| Crystal | Symmetry | Case | Functional | Remark | Result |
|---|---|---|---|---|---|
| ordered Hf0.5Zr0.25Ti0.25O2 | I-4 | neutral oxygen monovacancy (4-fold site), calculated in a cell of 24 atoms | DFT (PBEsol) | - | maximum atomic displacement in the host lattice 0.192 angstrom |
| Sc3Hf3FeTe2 | Amm2 | - | DFT (r2SCAN) | doubtful: it includes the strain energy of another functional's geometry | E_form -0.53 eV per atom |
| Al6As2PSb3 | P31m | neutral antisite phosphorus on the aluminum sublattice (next to 1 As and 3 Sb), 36-atom supercell, referenced to the pure elements | DFT (LDA) | doubtful: it includes the strain energy of another functional's geometry | E_form 1.88 eV |
| Cs2GeI6 | Fm-3m | - | MACE-MPA-0+D3(BJ) (machine-learned potential) | - | E_form -1.16 eV per atom |